| Formula | Space group | Functional | Mean distance between the Ca site and its first-shell neighbors [Å] |
|---|---|---|---|
| calcium indium germanide (Ca3In2Ge4) | C2/m, No. 12 | r2SCAN | 3.253 |